DFT results

r2SCAN+rVV10 predicts that La_W point defect in suspended monolayer 2H-WS2 (remark: a further charge may be stable) has a q at EF = E_VBM + Eg/2 of -1 e.

r2SCAN+rVV10 gives C_Se point defect in suspended monolayer 2H-MoSe2 a q at EF = E_VBM + Eg/2 of 0.00 e.

rev-vdW-DF2 gives Nb on Mo's site beside a vacancy of S in free-standing monolayer 2H-MoS2 a q at EF = E_VBM + Eg/2 of -1 e.

dielectric-dependent range-separated hybrid r2SCAN predicts that Sb adatom on a freestanding 2H-WSe2 monolayer has a q at EF = E_VBM + Eg/2 of 0.00 e, an upper end of the range of stable charges of 1 e and a lowest thermodynamically stable charge state of -1 e.